According to HSE06, Ga2MgSe4 in Fd-3m has an average volume per atom of 22.9 Å^3/atom.